DFT results

the reaction SiHBr* → SiBr* + H* on Si/Ti-terminated C54-TiSi2(131) (axes a < b < c) by rev-vdW-DF2 (remark: further bonds break past the saddle) → Si-H separation at the saddle point for the dissociating bond 2.20 Å, ν<sub>imag</sub> of the transition state (magnitude, slab frozen) 523 cm⁻¹, Q<sub>ads</sub>^TS (Bader, net) -0.74 e, change in forward activation energy on including zero-point energy -0.08 eV
elementary step SiHF* + * → SiF* + H* on tetragonal MoSi<sub>2</sub>(112) with Si termination by rev-vdW-DF2 (remark: the surface itself rearranges) → Si-H separation at the saddle point for the dissociating bond 1.57 Å, ν<sub>imag</sub> of the transition state (magnitude, slab frozen) 76 cm⁻¹, Q<sub>ads</sub>^TS (Bader, net) -0.22 e, change in forward activation energy on including zero-point energy -0.04 eV
reaction cyclo[CH(SiH2)CHCHCHCH]* → cyclo[CH(SiH)CHCHCHCH]* + H* on Ni/Si-terminated NiSi(010) (axes b < a < c) by rev-vdW-DF2 → Si-H separation at the saddle point for the dissociating bond 1.78 Å, ν<sub>imag</sub> of the transition state (magnitude, slab frozen) 343 cm⁻¹, Q<sub>ads</sub>^TS (Bader, net) -1.22 e, change in forward activation energy on including zero-point energy -0.06 eV
reaction Si3H8* → SiH3SiHSiH3* + H* on Si-terminated CoSi2(111) precovered with 6.3 CH2CHCH2 per nm², surface cell area 1.12 nm² by rev-vdW-DF2 (remark: the surface itself rearranges; the search may have missed a lower arrangement of the layer; the barrier may be too low, as DFT didn't follow the whole path) → Si-H separation at the saddle point for the dissociating bond 2.21 Å, ν<sub>imag</sub> of the transition state (magnitude, slab frozen) 517 cm⁻¹, Q<sub>ads</sub>^TS (Bader, net) -0.43 e, change in forward activation energy on including zero-point energy -0.07 eV